First-principles data

With r²SCAN, we obtain for Zn$_3$Ni$_2$Ba [Cmcm] a formation energy from the elements of -0.2 eV/atom.
Calculations on Al$_3$CoTa$_2$ [P6$_3$/mmc] with r²SCAN yield a shortest Co–Al distance of 2.45 Å and a shortest Ta–Al distance of 2.89 Å.